{"formula": "Cu1 Nb1 Se2", "sg": "P63mc, #186", "case": "neutral Vac_Nb defect, 32-atom host supercell", "xc": "DFT (r2SCAN)", "DOS within ~0.4 eV of EF [states/eV per atom]": 0.247}
{"formula": "Ag4 Al3", "sg": "C2/m, #12", "case": "(110)-oriented surface, t_film = 8.3 Å", "xc": "OFR2", "remark": "doubtful", "DOS within ~0.2 eV of EF [states/eV per atom]": 0.285}
{"formula": "B1 Mg3 N3", "sg": "P4/mmm, #123", "case": "Be_Mg defect (4-fold site), 1 out of 12", "xc": "DFT (r2SCAN)", "substitution energy E_sub [eV]": 0.90}
{"formula": "VNi2Si3", "sg": "P-4m2", "case": "neutral C interstitial, 24-atom cell", "xc": "DFT-PBEsol", "maximum host-atom displacement [Å]": 0.241}
{"formula": "Al1 Ti5 Zn2", "sg": "I4/mmm, #139", "case": "(100)-oriented surface, t_film = 7.9 Å", "xc": "r2SCAN+D3(BJ)", "remark": "doubtful: it includes the strain energy of another functional's geometry", "specific surface energy [J m⁻²]": 2.25}
{"formula": "RbMo3Se3", "sg": "P63/m", "case": "(0001) surface, 11.2 Å film", "xc": "r2SCAN+D3(BJ)-ATM", "calculated band gap Eg [eV]": 0.00}
{"formula": "B1 Mg1 O3 Rb1", "sg": "P213, #198", "case": "neutral Li_i defect, 24-atom host supercell", "xc": "hybrid DFT (HSE06)", "calculated largest Eg near the Fermi energy [eV]": 4.407, "calculated HOMO-LUMO gap [eV]": 0.994, "net spin magnetic moment per cell [μB]": 1, "largest local magnetic moment (spin contribution) [μB]": 0.092}
{"formula": "Co1 Fe5 Ni4", "sg": "P4/mmm, #123", "case": "(110)-oriented surface, t_film = 3.5 Å", "xc": "MEAM (force field)", "specific surface energy [J m⁻²]": 2.05}